DFT results

At the optB88-vdW//rev-vdW-DF2 level, the reaction Ta(CH3O)5* + H* → Ta(CH3O)4* + CH3OH* on Si-terminated TaSi2(10-12) (remark: this method puts whole depositions too far uphill) shows a reaction energy with each species adsorbed separately of 0.35 eV.
According to binary-encounter-Bethe (BEB) theory on Hartree-Fock orbitals with an ωB97M-V threshold, gaseous Mo(EtCp)(CO)2 (name: dicarbonyl(ethylcyclopentadienyl)molybdenum) (remark: not checked against measurements; its ionization threshold is unsure; Hartree-Fock's electronic state may differ from DFT's) has a total cross section for ionization by electron impact at 50 eV of 24.2 Å², a total cross section for ionization by electron impact at 70 eV of 26.0 Å², a total cross section for ionization by electron impact at 100 eV of 25.6 Å², a total cross section for ionization by electron impact at 200 eV of 20.7 Å², a total cross section for ionization by electron impact at 500 eV of 12.4 Å² and a total cross section for ionization by electron impact at 1000 eV of 7.56 Å².
At the LAK on r²SCAN geometries level, a Ga atom (bonded to 5 O; 2.56 Å from the defect) at interstitial H (charge -1; as a hydroxyl; nearest metals Zn at 2.5 Å, Ga at 2.5 Å, Ga at 2.6 Å, Ga at 2.8 Å and Ga at 3.2 Å) in amorphous In-Ga-Zn oxide (In:Ga:Zn = 2:3:1) (remark: such values missed their lab check; a learned potential made the glass; metals trap two of the electrons, and in HSE06 such forms are almost never as stable as charge +1) shows a ⁷¹Ga quadrupolar coupling constant C_Q of -7.6 MHz.
According to optB88-vdW//r²SCAN+rVV10, the reaction Mo(PhEt)2 → C16H19Mo* + H* (by C-H scission; Mo(PhEt)2 = bis(ethylbenzene)molybdenum) at a full inhibitor layer of 3-hexyne (bound by hexyne → C6H9* + ½ H2; 3.3 per nm²), less one molecule per cell, on clean Mo(110) (1.54 nm² of surface per supercell) (remark: not checked against measurements; a structure isn't fully relaxed) has an apparent activation energy relative to the separated reactants of -0.09 eV, a change in transition-state energy on inhibition, inhibited minus uninhibited, most favourable site on each surface of 2.78 eV and a ΔEr for forming the adsorbed products from the non-interacting reactants of -1.20 eV.
At the LAK on r²SCAN geometries level, an O atom (bonded to 1 In, 2 Ga and 1 Zn at 1.89 to 2.24 Å) in amorphous In-Ga-Zn oxide (In:Ga:Zn = 3:2:1) (defect-free, quenched sample 2) (remark: such values missed their lab check; a learned potential made the glass) shows a C_Q(¹⁷O) of -1.72 MHz.
At the r²SCAN+rVV10 level, pseudomorphic Os/Ir(100) (3-monolayer film) shows a WF of 5.38 eV, a d_min(first layer–Ir_sub) of 2.67 angstrom, a Bader partial charge per atom in the first layer of 0.11 e, an abs(ms) per atom in the topmost layer, Hirshfeld partitioning of 0.00 μB and a first moment of the top layer's d-projected DOS relative to EF of -1.59 eV.
According to ωB97M-V//ωB97X-D3(BJ), the gas-phase dissociation acnac⁻ → CH3C(O)CHC(CH3)N + CH3⁻ (parent molecule: the neutral radical of the 4-methylamino-3-penten-2-onato ligand) (remark: not checked against measurements) has a fragmentation energy at 0 K of 5.28 eV.
According to transition-state theory on optB88-vdW//r²SCAN+rVV10 (no better than guessing on published processes), the initial uptake of bis(ethylcyclopentadienyl)ruthenium after the inhibitor trimethylamine (100 Pa; a full layer wherever it stays) on bare Ru(0001) versus amorphous Si3N4 with 4.3 NH2 and 4.3 NH per nm² (precursor partial pressure 10 Pa) (remark: r2SCAN+rVV10 missed its lab check on sticking probabilities; first steps on ideal surfaces, not a film's selectivity; one patch of a glass that a learned potential made; the slab has a lower form; this approach missed its lab check on selectivity; uptake on Ru(0001) is rough; uptake on Si3N4 is rough) has a log10(R_Ru(0001)/R_Si3N4) for uptake at 150 °C of 12.4, a log10(R_Ru(0001)/R_Si3N4) for uptake at 250 °C of 10.0 and a log10(R_Ru(0001)/R_Si3N4) for uptake at 350 °C of 8.4.
At the PW6B95-D3(BJ)//ωB97X-D3(BJ) level, gas-phase ligand exchange between SiBr4 and Al(CH3)2Cl to form SiBr3Cl and Al(CH3)2Br (remark: not checked against measurements) shows a ΔH‡(298 K) relative to separated reactants on the singlet surface of 50.3 kJ/mol.
According to LC-ωPBE-D3(BJ)/SMD//B3LYP-D4, the aqueous In(OH)2(H2O)-PH2 + HBr reaction (In–P cleavage, InP cluster model) (microsolvated by 3 additional H2O, c(preassociated etchant) = 1 mol/L, entering ligand first adds to the metal center) (remark: this method missed its lab check; the change with temperature is unreliable; a lower path may exist; the metal has fewer neighbors than in many solids, so may react far more easily than its film; the metal may hold too few waters; ωB97M-V's barriers on metals are below measured ones) has a log10 of the Eyring rate constant per bond (s⁻¹) at 80 °C and 1 M preassociated etchant of -5.1.
At the ωB97M-V//ωB97X-D3(BJ) level, the gas-phase ligand exchange Ir(C2H4)2Cp + AlH3 → IrH(C2H4)2 + AlH2Cp shows an Eckart tunneling coefficient of the highest-lying transition state at 100 °C of 1, an Eckart tunneling coefficient of the highest-lying transition state at 200 °C of 1, an Eckart tunneling coefficient of the highest-lying transition state at 300 °C of 1 and an Eckart tunneling coefficient of the highest-lying transition state at 400 °C of 1.
At the hybrid DFT (HSE06) level, F on Si's site in diamond cubic Si (Fd-3m) shows an E_ZPL (electron capture, initial charge +1) of 0.68 eV, a lattice relaxation energy for electron capture by the +1 charge state of 0.13 eV, an avg. phonon energy (e⁻ capture at q = +1) of 40 meV, a lower limit on the Huang–Rhys factor for electron capture by a center of charge +1 of 3.2, a classical NMP barrier (e⁻ capture, initial charge state +1) of 0.60 eV and a PL band maximum ħω_max for radiative capture of a CBM electron in charge state +1 of 0.55 eV.
At the HSE06 on r²SCAN geometries level, an O atom (bonded to 1 In, 1 Ga and 1 Zn; 3.09 Å from the defect) at an O vacancy holding one H (charge +1; as H on metal; the missing O was bonded to 2 In and 2 Zn; nearest metals Zn at 1.9 Å, In at 2.0 Å, In at 2.4 Å, Zn at 2.5 Å and Zn at 3.8 Å) in glassy InGaZnO4 (remark: such values missed their lab check; a learned potential made the glass) shows a C_Q(¹⁷O) of 5.46 MHz.
At the RPBE level, the asymmetric 104° grain boundary (2 -3 5)/(-1 0 -1) in MnP-type NiSi (remark: not checked against measurements; may depend on the cell's size) shows a specific grain boundary energy of 0.83 J/m2.
According to HSE06 (partly with r²SCAN force constants) + T-matrix and Boltzmann transport, a Cl-for-O substitution in alpha-Al2O3 (charge state +1, free-carrier scattering neglected, defect concentration 1 × 10²⁰ cm⁻³, directionally averaged) (remark: the same calculation in r2SCAN missed its lab check on dopants that give free carriers; the defect's scattering is probably a little low) has a kL (T = 200 K) of 57.0 W/m·K, a kL (T = 400 K) of 23.1 W/m·K and a kL (T = 600 K) of 15.2 W/m·K.
At the LAK on r²SCAN geometries level, an In atom (bonded to 6 O; 3.84 Å from the defect) at an O vacancy holding one H (charge -1; as H on metal; the missing O was bonded to 3 In and 1 Zn; nearest metals Zn at 1.6 Å, In at 2.1 Å, In at 2.2 Å, In at 3.6 Å and In at 3.7 Å) in amorphous InGaZnO_x (In/Ga/Zn molar ratio 4/1/1) (remark: such values missed their lab check, which had only other elements; a learned potential made the glass; it may ionize in a larger cell; metals trap two of the electrons, and in HSE06 such forms are almost never as stable as charge +1; includes a lasting rearrangement of the glass) shows a ¹¹⁵In quadrupolar coupling constant C_Q of 134 MHz.
According to LAK on r²SCAN geometries, an O atom (bonded to 2 In and 2 Zn; 3.90 Å from the defect) at an O vacancy (charge 0; the missing O was bonded to 1 In and 3 Zn; nearest metals In at 1.7 Å, Zn at 2.0 Å, Zn at 2.3 Å, Zn at 2.5 Å and Zn at 3.4 Å) in amorphous InGaZnO_x (In/Ga/Zn molar ratio 3/1/2) (remark: such values missed their lab check; a learned potential made the glass; it may ionize in a larger cell) has a C_Q(¹⁷O) of 2.90 MHz.
According to hybrid DFT (HSE06), Ru in an interstitial position in zinc-blende GaAs (minimum-energy configuration at every charge state) has a change in defect formation energy at -1.5% volumetric strain under hydrostatic deformation, charge state +2, Fermi level at the VBM of 44 meV, a change in defect formation energy at +1.5% volumetric strain under hydrostatic deformation, charge state +2, Fermi level at the VBM of -39 meV, a formation energy shift for q = +2 at EF = EV under -2% in-plane biaxial strain on (001), energetically preferred orientation of 230 meV, a formation energy shift for q = +2 at EF = EV under +2% in-plane biaxial strain on (001), energetically preferred orientation of 216 meV, a strain-induced shift in formation energy for the lowest-energy defect orientation, uniaxial stress along [110], -1% strain, q = +2, EF = E_VBM of 134 meV and a strain-induced shift in formation energy for the lowest-energy defect orientation, uniaxial stress along [110], +1% strain, q = +2, EF = E_VBM of 52 meV.
According to r²SCAN+rVV10, HfBr4 on p(2×1)-O/W(110), 0.5 ML O in threefold hollows (molecularly adsorbed at 0.88 per nm²) (remark: partly dissociated, with a bond stretched by over 18%) has an E_def,surf of 0.79 eV, a deformation energy of the adsorbate of 2.82 eV, an adsorbate-surface interaction energy E_int at the adsorbed geometry of -6.35 eV, an E_ads,nl (nonlocal dispersion part of the adsorption energy) of -0.97 eV, a ΔZPE_ads of 0.02 eV and a highest harmonic ν̃ of the adsorbate of 251 1/cm.
According to r²SCAN + SOC, palladinite (PdO) (relaxed using the r2SCAN functional) (remark: it has a gap, or nearly one, in some functional, so may be no metal) has a ρ₀λ product along a (constant mean free path approximation) of 65.9 ×10⁻¹⁶ Ω m², a product of bulk resistivity and electron mean free path for current along c, with constant mean free path of 88.5 ×10⁻¹⁶ Ω m² and a ρ×λ figure of merit (constant mean free path, from the isotropic average of the conductivity tensor) of 72.1 ×10⁻¹⁶ Ω m².
At the transition-state theory on ωB97M-V//r²SCAN+rVV10 level, the reaction O-SiMe3* + NH3 → O-H* + SiMe3(NH2) (inhibitor's displacement; following O-H* + SiMe3(NMe2) → O-SiMe3* + HNMe2; the grafted Si is bonded to one O of the surface) on α-cristobalite SiO2(101) with single silanols (one OH per surface Si) at 4.9 per nm² (slab model with a 1.63 nm² lateral cell) (remark: not checked against measurements; a higher saddle may lie on the way) shows a base-10 logarithm of the per-site rate (s⁻¹, per free site) of barrier crossing from the gas at 1 Torr and 100 °C of -14.1, a base-10 logarithm of the per-site rate (s⁻¹, per free site) of barrier crossing from the gas at 1 Torr and 200 °C of -10.8, a base-10 logarithm of the per-site rate (s⁻¹, per free site) of barrier crossing from the gas at 1 Torr and 300 °C of -8.7, a base-10 logarithm of the per-site rate (s⁻¹, per free site) of barrier crossing from the gas at 1 Torr and 400 °C of -7.2, a log10 k_ads→TS (k in s⁻¹) at 100 °C of -11.4 and a log10 k_ads→TS (k in s⁻¹) at 200 °C of -6.5.
At the optB86b-vdW on r²SCAN geometries level, a neutral Os vacancy in Os (P63/mmc) (remark: not checked against measurements) shows an energy of formation of 3.31 eV.
According to transition-state theory on optB88-vdW//r²SCAN+rVV10, the reaction O-H* + Ru(tmm)(CO)3 → O-Ru(CO)3(tmm·H)* (Ru(tmm)(CO)3 = tricarbonyl(trimethylenemethane)ruthenium) at a full inhibitor layer of butanethiol (bound by BuSH + OH* → C4H9S* + H2O; 5.6 per nm²), less one molecule per cell, on Cu2O(100) with 5.6×10¹⁴ cm⁻² bridging OH (copper native oxide model) (in-plane cell area 1.43 nm², pressure of the gas 10 Pa) (remark: not checked against measurements; from a constrained structure, not a true saddle; with estimated vibrations) has a lg(k/s⁻¹) for the reaction starting from the adsorbed state, 250 °C of -32.7.
According to r²SCAN+rVV10, the band of the O-H stretch of weakly hydrogen-bonded OH bonded to two Hf (2 modes per cell) at the reacting site after the step O-H* + HfCl4 → O-HfCl3* + HCl on hydroxylated (001)-oriented monoclinic HfO2 surface with 7.6 × 10¹⁴ bridging OH/cm² (computational cell 1.1 nm² in area) (remark: not checked against measurements; the product may have lower forms) has an out-of-plane IR intensity per cell of 65 km/mol.
According to RPBE//rev-vdW-DF2, the reaction RuCp2* + H* → Ru(Cp)* + CpH* on Ru/Si-terminated CsCl-type RuSi(110) (remark: this method puts whole depositions too far uphill) has a reaction energy with each species adsorbed separately of -0.40 eV.
According to PBEsol ΔSCF on r²SCAN+rVV10 geometries, a surface Ru atom (bonded to 6 Al and 4 Ru, and to Ti and I of the adsorbate; 0.1 Å above the adsorbate-free surface's top heavy atom; one of 2 alike) beside reacted TiI4 (split into I3Ti (on Al and Ru) and I (on Al and Ru)) on bare, unpassivated (110) RuAl (at a coverage of 1.00/nm²) (remark: its lab check passed, but had no case like this; other products may be lower) has an EB(Ru 3d5/2) − EB(substrate Ru 3d5/2) of 0.45 eV.
At the ωB97M-V//ωB97X-D3(BJ) level, the gas-phase dissociative electron attachment e⁻ + Mo(EtCp)(CO) → Mo(CO) + EtCp⁻ (remark: not checked against measurements) shows a thermochemical threshold at 0 K of 2.47 eV.
According to HSE06-D3(BJ)//r²SCAN+rVV10, the ligand transfer O* + MoF6 → O-MoF5* + F*, which hands F to a top Ga atom (originally bonded to 3 O) on bare β-Ga2O3(010) (1.37 nm² cell) (remark: not checked against measurements; a surface atom is also pulled from its site; the surface is metastable, as it has a lower form) has a barrier height measured from the adsorbed state of 0.77 eV.
At the HISS level, a molecule of N2 occupying an interstice in an amorphous oxide of In and Zn in the atomic ratio 2:1 (vs. gas-phase N2, Fermi level set to the CB edge, site by a void, relaxed structure for q = 0: N2 molecule, r(N–Zn) = 2.32 Å at one end, no N–metal bond at the other) (remark: a learned potential made the glass; not checked against measurements; without dispersion; one site in one model) shows an energy required to form the defect in charge state 0 of 1.33 eV.
According to HISS, N on O's site in amorphous Ga-Zn oxide (Ga:Zn = 1:1) (at an O site originally bonded to Ga at 1.83 Å, Ga at 1.88 Å, Zn at 1.99 Å, Fermi level at the conduction band minimum, against ½N2 and ½O2) (remark: a learned potential made the glass; not checked against measurements, and a related check on crystals missed; one site in one model) has an energy required to form the defect in charge state +1 of 6.48 eV and an energy required to form the defect in charge state -1 of 3.02 eV.
According to r²SCAN-D4//ωB97X-D3(BJ), gaseous SiH2I (name: iodosilyl radical) (remark: not checked against measurements) has a vertical ionisation energy (VIE) of 8.50 eV, a vertical electron affinity of 1.23 eV, an adiabatic electron affinity (AEA) of 2.01 eV and a VDE of the anion of 2.52 eV.
According to TASK on r²SCAN geometries, 4H-SiC:P (P63mc, [P] = 3.0×10²¹ cm⁻³, 6.25% of Si sites) (periodic neutral impurity centers of 3m symmetry, pseudo-cubic site with a first shell of 4 C, pristine r2SCAN lattice vectors, non-SOC calculation) (remark: not checked against measurements) has a computed band gap of the pristine host of 2.955 eV.